DFT results

Ga1 Ni1 S4 Y1 in P4$_{1}$22, tetragonal; r2SCAN+rVV10; formation enthalpy -1.23 eV per atom
Ag2 O4 Sc1 Y1 in R$\bar{3}$m, rhombohedral; r²SCAN; formation enthalpy -2.31 eV per atom
N6 Nb5 in P6$_{3}$/mcm, hexagonal; r²SCAN; formation enthalpy -1.28 eV per atom
ordered Hf$_{0.5}$Zr$_{0.5}$SnO$_{3}$ in Pc, monoclinic; r2SCAN+rVV10; formation enthalpy -2.83 eV per atom
Au1 F6 Hf1 In1 in P$\bar{1}$, triclinic, no spin; r²SCAN; formation enthalpy -3.07 eV per atom
Au2 I1 Sb1 in C2/m, monoclinic; r2SCAN+rVV10; formation enthalpy -0.08 eV per atom
C3 Hf2 Mn4 Zn3 in C2/c, monoclinic; r²SCAN; formation enthalpy -0.35 eV per atom
N5 Nb1 W1 Zr1 in P2$_{1}$/c, monoclinic; r²SCAN; formation enthalpy -1.02 eV per atom
Cu2 O6 Ru1 in P$\bar{1}$, triclinic; r²SCAN; formation enthalpy -0.66 eV per atom
Ba4 Hf1 Ir2 O12 in R$\bar{3}$m, rhombohedral; r²SCAN; formation enthalpy -2.38 eV per atom
O3 Pt2 in Cmmm, orthorhombic; r²SCAN; formation enthalpy -0.47 eV per atom
Al1 C2 Cr2 Nb1 in P6$_{3}$/mmc, hexagonal; r²SCAN; formation enthalpy -0.30 eV per atom
Ga1 La1 Te3 in P$\bar{1}$, triclinic; r2SCAN+rVV10; formation enthalpy -1.08 eV per atom
As1 Cu2 La5 in P2$_{1}$/c, monoclinic, no spin; r²SCAN; formation enthalpy -0.47 eV per atom
As1 Ga1 Po1 Zn1 in P6$_{3}$mc, hexagonal; r²SCAN; formation enthalpy -0.30 eV per atom
Hf1 La1 O5 Sb1 in P2, monoclinic; r2SCAN+rVV10; formation enthalpy -3.10 eV per atom